{"compound": "[Sn(H3SiO4)(OH)5]2− in water", "system": "octahedral, singlet, ligand bound by 1 O, protonated at O ×3; ligand, in any protonation state: silicate", "method": "ωB97M-V/SMD//B3LYP-D4 with 12 explicit outer waters", "sum of IAO charges on the outer-shell water molecules [e]": -0.61}
{"compound": "boron nitride", "space_group": "F-43m", "system": "phosphorus on the boron site (PB), neutral charge state", "method": "HSE06", "remark": "from a small supercell, whose images affect the defect strongly", "d(P–B) to the closest B atom [Å]": 1.87, "P–B stretching force constant for the nearest B atom [eV/Å²]": 16.7}
{"compound": "one Ir atom on unsupported monolayer h-BN with a hole formed by removing one N and its three neighbours, its 6 rim atoms each bonded to one H", "method": "HSE06+rVV10 on r2SCAN+rVV10 geometries", "remark": "the same calculation in r2SCAN+rVV10 missed its lab check", "transition-state energy relative to the isolated atom, for passage through the sheet [eV]": -0.20, "energy relative to an adatom on the pristine sheet at the transition state for passing through [eV]": 0.70}
{"compound": "Ti-terminated C49 TiSi2(010) / 3.2 O atoms per nm² / Si2-terminated C49 TiSi2(010) junction", "system": "bottom-to-top order, close-packed directions parallel", "method": "r2SCAN", "remark": "this method missed its lab check; an idealized interface", "minimum work of separation [J/m2]": 2.38}